First-principles data

[r2SCAN] scandium indium aluminum nitride (Sc₂InAlN₄) (space group Pm): d_min(N–first shell) = 1.884 angstrom, longest N–X distance (X = first-shell neighbor) = 2.208 angstrom
[r2SCAN+rVV10] AlBN2 (space group Pm): d_min(N–first shell) = 1.370 angstrom, longest N–X distance (X = first-shell neighbor) = 1.608 angstrom